Simulation summary

Task: estimate the r²SCAN+rVV10 result for Ga3HfCl7 [Cm].
Answer: hole mass (along c) 0.57 m_e, hole mass (along b) 1.4 m_e and hole mass (normal to the bc plane) 9.7 m_e

Task: estimate the r²SCAN+rVV10 result for C10H15N5O4 [P21].
Answer: hole mass (along a) 3.6 m_e and hole mass (along b) 4.1 m_e